Calculated properties

DD-r²SCAN gives silver substituting for silicon in 4H-silicon carbide (at a hexagonal (h) Si lattice site, total spin moment 1 μB in the -2 charge state and 0 μB in the -3 charge state, a metastable rather than ground state in the -3 charge state) (remark: such values missed their lab check) a PL FWHM (0 K, electron capture, initial charge -2) of 0.36 eV and a 0 K emission peak width (FWHM) for capture of a VBM hole by the -3 charge state of 0.35 eV. HSE06 hybrid DFT gives an interstitial carbon atom in baddeleyite-type hafnia (spin magnetic moments of 0 and 1 μB in charge states 0 and -1, respectively, metastable in charge state -1) (remark: one charge is never the lowest (negative U); the host also self-traps holes; such values missed their lab check) a 0 K emission peak width (FWHM) for capture of a VBM hole by the -1 charge state of 0.59 eV.